Calculated properties

1. amorphous Ga2O3, O atom (bonded to 3 Ga at 1.82 to 1.98 Å) (the higher in coupling of 2 such), pristine, quenched model 5: r2SCAN with semicore states (remark: such values missed their lab check; a learned potential made the glass; the sign means little, as η is near 1) oxygen-17 quadrupolar coupling C_Q 5.21 MHz
2. bare Ge(100), with buckled dimers (p(2×2)), band of the Mo-O stretch of O bonded to Mo (one mode per cell) at the reacting site after the step MoO2Cl2 → MoO2Cl* + Cl*, 1.3 nm² cell: rev-vdW-DF2 (remark: the product may have lower forms) harmonic normal-mode frequency 938 cm⁻¹
3. pair of N-on-Se defects facing each other across a suspended 2H-MoSe2 monolayer: HSE06 (remark: a charge is only barely stable) most stable charge state for EF at midgap 0.00 e, stable charge state, max. 0.00 e, lowest thermodynamically stable charge state -2 e
4. bilayer of GaSe-type Ga2SSe (Se-Ga-Ga-S from the bottom) on ZrS2 in AbC BaaB stacking, anion positions in capital letters, lowest plane first, strained to remove the lattice mismatch: optB86b-vdW (remark: not checked against measurements) ΔV (top vacuum − bottom vacuum) -242.0 mV, in-plane rigid-layer mode frequency 12.3 cm⁻¹, ω_LBM (rigid layers) 32.3 cm⁻¹
5. amorphous multicomponent oxide with In, Ga and Zn cations in a mole ratio of 1:3:2, O atom (neighbours Zn at 1.84 Å (which has 4 O), Ga at 1.96 Å (4 O), In at 2.11 Å (5 O), Zn at 2.16 Å (5 O); 2.35 Å from the defect) at interstitial H (charge -1; as H on metal; nearest metals Ga at 1.8 Å, In at 2.1 Å, Ga at 2.5 Å, Zn at 2.6 Å and Ga at 2.6 Å): r²SCAN (remark: not checked against measurements; a learned potential made the glass; usually not the lowest form at this charge; without the cell's charged background, about 0.2 eV higher per unit of positive charge; with the core hole its sign may differ) O 1s BE shift (initial state only) vs. mean O BE of the defect-free film -0.53 eV, initial-state contribution to the O 1s binding energy shift, referenced to the same atom with no defect present -0.65 eV
6. amorphous multicomponent oxide with In, Ga and Zn cations in a mole ratio of 3:1:2, In atom (bonded to 6 O; 3.59 Å from the defect) at interstitial H (charge -1; as H on metal; nearest metals In at 1.8 Å, Zn at 2.0 Å, Ga at 2.7 Å, In at 2.8 Å and Zn at 2.9 Å): r²SCAN (remark: not checked against measurements; a learned potential made the glass; usually not the lowest form at this charge; includes a lasting rearrangement of the glass; without the cell's charged background, about 0.2 eV higher per unit of positive charge; with the core hole its sign may differ) In 1s BE shift (initial state only) vs. mean In BE of the defect-free film -0.41 eV, initial-state contribution to the In 1s binding energy shift, referenced to the same atom with no defect present -0.34 eV
7. gaseous Zr(SiF3)F3: ωB97X-D3(BJ) (remark: a species has a lower isomer) permanent dipole moment 2.61 D
8. amorphous Al2O3 surface with 7.2 OH groups per nm², band of the O-H stretch of hydrogen-bonded OH bonded to two Al (the higher in wavenumber of 2 such; one mode per cell) at the reacting site after the step O-H* + HfCl4 → O-HfCl3* + HCl, cell area 1.1 nm²: GGA-PBEsol (remark: one small patch, and a learned potential made the glass; other bonds also changed, which the equation doesn't show; the product may have lower forms) mean bond length ⟨r⟩ of the stretching bonds 1.001 Å
9. pristine monoclinic ZrO2(001), etch step NF3(g) → F (on 2 Zr) + NF2 (near the surface, with no covalent bond to it) (NF3 breaking its N-F bond), 1.07 nm² surface cell: r2SCAN+rVV10 (remark: the surface is metastable, as it has a lower form) Bader charge on the reacting Zr atom in the transition state 2.65 e, Bader charge on the reacting O atom in the transition state -1.29 e, Bader charge on the reacting N atom in the transition state 0.86 e, Bader charge on the reacting F atom in the transition state -0.55 e
10. AlN(10-10), with one NH2 on each top Al and one H on each top N, band of the antisymmetric N-H stretch of weakly hydrogen-bonded NH2 bonded to Al (2 modes per cell) at the reacting site before the step N-H* + N-Hf(NH2)3* → (N)2Hf(NH2)2* + NH3 (earlier: HfCl4 binds at N-H and loses Cl as HCl, then NH3 replaces the grafted group's Cl with NH2, releasing HCl (three times)), 0.9 nm² cell: GGA-PBEsol (remark: not checked against measurements; another conformer than in r2SCAN+rVV10) IR intensity per cell with the field normal to the surface 4.2 km/mol
11. SiH2Cl2* dissociating to SiH2Cl* + Cl* on Ni/Si-terminated NiSi(111) at 0.6 iPr-dad/nm², 1.54 nm² cell, iPr-dad: 1,4-diisopropyl-1,4-diazabutadiene: r2SCAN+rVV10//rev-vdW-DF2 (remark: the same calculation in rev-vdW-DF2 missed its lab check on clean surfaces' barriers; the path may rise further; only an estimate, as no saddle converged) activation energy from the adsorbed reactant 0.10 eV, reverse reaction barrier with respect to separately adsorbed products 1.71 eV, transition-state level on the energy profile, with the gas-phase reactant as zero -0.37 eV
12. C in Fd-3m, Be on C's site next to interstitial H, net spin 1 μB at charge 0 and 0 μB at charge -1: DD-r2SCAN (remark: from an extrapolated curve; such barriers missed their lab check, and real ones can be far lower) hole capture barrier Eb (classical, CCD, initial charge state q = -1) 0.59 eV